Simulation summary

gas-phase dissociative ionization e⁻ + Ir(cod) → Ir + cod⁺ + 2 e⁻, cod: 1,5-cyclooctadiene
functional: r²SCAN-D4//ωB97X-D3(BJ)
remark: not checked against measurements; includes a large, rough spin-orbit shift
thermochemical threshold energy at 0 K: 11.79 eV

process Si(O)H(OH)(g) + e⁻ → SiO(OH)(g) + H⁺(g) + 2e⁻
functional: r²SCAN-D4//ωB97X-D3(BJ)
remark: not checked against measurements
thermochemical threshold energy at 0 K: 17.16 eV

gas-phase dissociative ionization e⁻ + Rh(allyl)3 → Rh(allyl)2⁺ + allyl + 2 e⁻
functional: r²SCAN-D4//ωB97X-D3(BJ)
remark: not checked against measurements
thermochemical threshold energy at 0 K: 8.24 eV

the gas-phase dissociative ionization e⁻ + PH2Me → PH2⁺ + CH3 + 2 e⁻
functional: CCSD(T)//ωB97X-D3(BJ)
remark: not checked against measurements
thermochemical threshold energy at 0 K: 12.77 eV

formation of the Hf(OH)⁺/OH⁻ ion pair in electron collisions with free Hf(OH)2 molecules
functional: ωB97M-V//ωB97X-D3(BJ)
remark: not checked against measurements; spin-contaminated
thermochemical threshold energy at 0 K: 10.32 eV

the gas-phase dissociative ionization e⁻ + InMe(OSiH3) → InMe⁺ + SiH3O + 2 e⁻
functional: r²SCAN-D4//ωB97X-D3(BJ)
remark: not checked against measurements
thermochemical threshold energy at 0 K: 10.06 eV

gas-phase ion-pair formation e⁻ + SiMe2(OSiMe3)2 → SiMe2(OSiMe3)⁺ + OSiMe3⁻ + e⁻, parent molecule: octamethyltrisiloxane
functional: r²SCAN-D4//ωB97X-D3(BJ)
remark: not checked against measurements
thermochemical threshold energy at 0 K: 8.81 eV

gas-phase dissociative electron attachment e⁻ + AlCl(NEtMe) → Al(NEtMe) + Cl⁻
functional: B2GP-PLYP-D3(BJ)//ωB97X-D3(BJ)
remark: not checked against measurements
thermochemical threshold energy at 0 K: -0.18 eV